Calculated properties

DFT-r2SCAN run on CaCdPH (P63mc) finished: electron effective mass = 0.47 electron masses
DFT-r2SCAN run on rhombohedral Al4PBiSb2 (R3m, No. 160) (remark: doubtful: the gap is so narrow that the bands may be inverted) finished: electron effective mass = 0.11 electron masses
DFT-r2SCAN run on monoclinic ordered Cd0.5Zn0.5GeO2 (Pm, No. 6) (remark: doubtful) finished: electron effective mass = 0.66 electron masses
DFT-PBEsol run on orthorhombic strontium bismuth silver selenide SrBiAgSe3 (Cmcm, No. 63) finished: electron effective mass = 0.25 electron masses
DFT-r2SCAN run on KNaIn2Br4 (P2/m) finished: electron effective mass = 0.66 electron masses
DFT-r2SCAN run on tetragonal SrCaTiPtO6 (I-4, No. 82) (remark: doubtful) finished: electron effective mass = 0.42 electron masses
DFT (LDA) run on rhombohedral ordered In0.25Al0.75P0.25Sb0.75 (R3m, No. 160) finished: electron effective mass = 0.08 electron masses
optB88-vdW run on rhombohedral ordered Mg0.4Hg0.2Zn0.4Te (R3m, No. 160) finished: electron effective mass = 0.06 electron masses
WC run on triclinic silver tin iodide AgSnI3 (P1, No. 1) (remark: doubtful) finished: electron effective mass = 0.19 electron masses
DFT-r2SCAN run on monoclinic TiGeP2O (Cc, No. 9) finished: electron effective mass = 0.85 electron masses
DFT-PBEsol run on tetragonal Al2S2Se (I41md, No. 109) finished: electron effective mass = 0.35 electron masses
DFT (LDA) run on monoclinic ordered Cd0.5Zn0.25Hg0.25Te (Pm, No. 6) finished: electron effective mass = 0.03 electron masses